First-principles data

Calculations on C₁₂O₁₂Ru₄S₄ (space group I4̄3m) (at 4.5 GPa) with r2SCAN+rVV10 yield a volume of 13.4 Å³/atom.